DFT results

Calculations on B at an interstitial site (B_i) in tetragonal Ta (P42/mnm, #136) (under 1 bar each of B2H6 and H2, if no compound forms) with r2SCAN+rVV10 on rescaled r2SCAN geometries (remark: the same calculation in r2SCAN missed its lab check on heats of solution; beyond the dilute limit, so only a formal value) yield a log₁₀ solubility of B (B/host atomic ratio) at 100 °C of 12.6, a log₁₀ solubility of B (B/host atomic ratio) at 400 °C of 9.1 and a log₁₀ solubility of B (B/host atomic ratio) at 800 °C of 7.5.